Compound; System; Theory; Remark; Adsorption energy for molecular (undissociated) adsorption, negative if favorable [eV]
clean Ru(0001) surface; "tetrakis(tert-butoxo)hafnium adsorbed on a full inhibitor layer of 3-hexyne (bound by hexyne → C6H9* + ½ H2; 3.2 per nm²), less one molecule per cell,, 1.57 nm² periodic slab model"; r2SCAN+rVV10; not checked against measurements; -0.89
amorphous Si3N4 with surface densities of 4.3 NH2 and 4.3 NH per nm²; "MoCl5 adsorbed on a full inhibitor layer of CF3COOH (bound by CF3COOH + NH2* → C2O2F3* + NH3; 3.4 per nm²), 1.16 nm² periodic slab model"; rev-vdW-DF2//r2SCAN+rVV10; "not checked against measurements; one patch of a glass that a learned potential made; the slab has a lower form"; -0.50
TiN (100), bare; "MoCl5 adsorbed on a full inhibitor layer of CF3COOH (bound by CF3COOH → C2O2F3* + ½ H2; 5.6 per nm²), 1.78 nm² periodic slab model"; optB88-vdW//r2SCAN+rVV10; not checked against measurements; -0.47
methylated amorphous SiO2 with 2.8 Si-CH3/nm² and 1.4 OH/nm² (model of SiOCH); TiI4 adsorbed, 1.45 nm² periodic slab model; r2SCAN+rVV10; "not checked against measurements; one patch of a glass that a learned potential made; the slab may have a lower form"; -0.60